compound & space group & system & theory & remark & result \\
\hline
Mn$_2$ZrGe$_2$ & I4/mmm, tetragonal & (100)-oriented surface, film 5.6 angstroms in thickness & r2SCAN+rVV10 & - & spin polarisation near the Fermi level -16.58 %; largest spin moment on one atom 3.988 μB \\
FeRh$_2$Al$_8$ & Immm, orthorhombic & (001)-oriented surface, film 5.3 angstroms in thickness & r2SCAN+rVV10 & not the ground state; doubtful & spin polarisation near the Fermi level -10.04 % \\
DyPdBi & F-43m & Cu substituting for Pd, 1 in 8 & r²SCAN & - & spin polarisation near the Fermi level -89.60 % \\
NiPt & - & slab model of the (001) surface, about 8 Å thick, with ruthenium in place of the outermost nickel & GGA-PBEsol & - & spin polarisation near the Fermi level 0.97 %; largest spin moment on one atom 0.641 μB \\
CoIn$_2$ & Fddd, orthorhombic & (100)-oriented surface, film 3.9 angstroms in thickness & GGA-PBEsol & doubtful & spin polarisation near the Fermi level -28.91 % \\
Y$_2$RuCo & P4/mmm, tetragonal & manganese substitutional on cobalt (MnCo), 1 of 8 replaced & r²SCAN & - & spin polarisation near the Fermi level -28.88 %; largest spin moment on one atom 3.991 μB \\
Ir2Co5 & C2/m & (001) surface, 16.8 Å film & GGA-PBEsol & - & spin polarisation near the Fermi level -9.08 %; largest spin moment on one atom 1.694 μB \\
Mo$_2$Mn$_3$Fe & R-3m, rhombohedral & - & MGGAC & - & spin polarisation near the Fermi level 25.93 %; largest spin moment on one atom 2.174 μB \\
NbRhSb & F-43m, cubic & (110)-oriented surface, film 10.9 angstroms in thickness & r²SCAN & - & spin polarisation near the Fermi level 51.42 % \\
MnB4 & Pnnm & (010) surface, 16.0 Å film & HSE & doubtful & spin polarisation near the Fermi level 5.72 % \\
HfCo$_6$Zn$_5$ & - & slab model of the (010) surface, approximately 12 Å thick, {110} in cubic notation, with indium replacing the outermost zinc & HSE & doubtful & spin polarisation near the Fermi level -0.52 %; largest spin moment on one atom 1.706 μB \\
VIrGa & P-62m, hexagonal & (10-10)-oriented surface, film 6.2 angstroms in thickness & r²SCAN & - & spin polarisation near the Fermi level 20.93 %; largest spin moment on one atom 2.035 μB \\